{"formula": "Ba4Pd2HfO8", "sg": "Cmmm", "xc": "HSE", "computed energy band gap [eV]": 1.9}
{"formula": "rhombohedral NaAlSnP2", "sg": "R3m, #160", "case": "(11-20) surface plane", "xc": "r²SCAN+rVV10", "surface energy [J/m²]": 0.9}
{"formula": "Y4AlSe3", "sg": "Pm-3m", "xc": "r²SCAN", "total magnetic moment per atom [μ_B/atom]": 0.0}
{"formula": "monoclinic RbAgMgSnO4", "sg": "P2_1/c, #14", "case": "palladium on the silver site", "xc": "r²SCAN, against HSE06's band edges", "donor energy level below the bottom of the conduction band [eV]": 1.86, "energy of the defect's acceptor level (E_VBM = 0) [eV]": 2.04, "deepest defect level measured from the nearest band edge [eV]": 0.94, "defect-related photoluminescence (PL) peak energy [eV]": 1.57, "defect capture barrier E_b (classical) [eV]": 2.06}
{"formula": "tetragonal NaMgSb", "sg": "P4/nmm, #129", "xc": "r²SCAN+rVV10", "K_0 [GPa]": 30}
{"formula": "monoclinic ScTiCo2Si2", "sg": "P2_1/m, #11", "case": "(001) surface plane", "xc": "r²SCAN", "remark": "on (001), next to Co and Sc, at a higher saddle than the lowest, with the bond at 1.27 Å", "r²SCAN transition state energy for dissociative chemisorption of N2 [eV]": -0.45}
{"formula": "triclinic Ni17Rh2O20", "sg": "P-1, #2", "xc": "r²SCAN+U", "D_calc [g cm⁻³]": 6.86, "decomposition energy ΔE_d (compound minus competing phases) [meV atom⁻¹]": 39}
{"formula": "orthorhombic Ca2MnIr2", "sg": "Immm, #71", "xc": "r²SCAN", "D_calc [g cm⁻³]": 8.36, "decomposition energy ΔE_d (compound minus competing phases) [meV atom⁻¹]": -11, "atomization energy per atom [eV atom⁻¹]": 4.77, "DOS at E_F [per eV per atom]": 0.86}
{"formula": "Na2TaAs2", "sg": "Ibam", "xc": "GGA-PBEsol", "shear modulus G [GPa]": 9, "E-modulus [GPa]": 24}
{"formula": "Mn2Fe3AlB4", "sg": "Pmmm", "xc": "r²SCAN", "D_calc [g cm⁻³]": 6.41, "decomposition energy ΔE_d (compound minus competing phases) [meV atom⁻¹]": 58, "atomization energy per atom [eV atom⁻¹]": 5.19, "DOS at E_F [per eV per atom]": 0.33}
{"formula": "orthorhombic Ni4GeAs", "sg": "Pmn2_1, #31", "case": "(011) surface plane, without spin polarization", "xc": "r²SCAN", "surface energy [J/m²]": 1.1}
{"formula": "triclinic PrNiF6", "sg": "P-1, #2", "xc": "r²SCAN+U", "formation energy per atom [eV atom⁻¹]": -3.1}